DFT-r2SCAN gives W on Al's site in InAl3P4 in P-43m (an ordered alloy) (remark: this charge state isn't settled) a nearest-neighbor W-P distance (charge state 0) of 2.41 Å, a magnitude of the W displacement from its lattice site for defect charge 0 of 0.01 Å, a nearest-neighbor W-P distance (charge state -1) of 2.36 Å and a magnitude of the W displacement from its lattice site for defect charge -1 of 0.01 Å.